{"compound": "α-cristobalite SiO2 (101) with silanol number αOH = 4.9 nm⁻² (single silanols)", "system": "Mo atom (in a molecule with no bond to the surface; bonded to 4 N) of intact adsorbed Mo(NtBu)2(NMe2)2, coverage 0.61 per nm²", "method": "r²SCAN+rVV10", "Mo-N bond length (min) [Å]": 1.74, "largest bonded Mo–N distance [Å]": 1.99, "vertical position with respect to the top non-H surface atom prior to adsorption [Å]": 2.8}